{"formula": "copper peroxide", "sg": "#166", "xc": "LDA (VWN)", "remark": "doubtful: it includes the strain energy of another functional's geometry", "total energy with respect to the Cmcm structure [meV per atom]": -0.95}
{"formula": "YGe", "sg": "#194", "case": "initial structure: NiAs type", "xc": "RPA@r2SCAN", "total energy with respect to the Cmcm structure [meV per atom]": 305.2}
{"formula": "YC", "sg": "P63/mmc", "xc": "SevenNet-l3i5 (machine-learned potential)", "total energy with respect to the Cmcm structure [meV per atom]": 315.4}
{"formula": "ZnCa", "sg": "#123", "xc": "vdW-DF3-opt2", "remark": "doubtful: it includes the strain energy of another functional's geometry", "total energy with respect to the Cmcm structure [meV per atom]": -1.28}
{"formula": "SnIr", "sg": "#166", "xc": "PET-OMAD-S (machine-learned potential)", "total energy with respect to the Cmcm structure [meV per atom]": 274.4}